First-principles data

The ligand transfer Cl* + Hacac → acac* + HCl, which hands acac to a top Ga atom (originally bonded to 3 N and 2 Cl) on GaN(0001) with 0.75 ML Cl (relative to top-layer Ga) (1.05 nm² cell) was studied in r2SCAN+rVV10 (remark: other bonds change too; the polar slab has an unscreened field), where its length of the new O-Ga bond in the product equals 2.02 Å.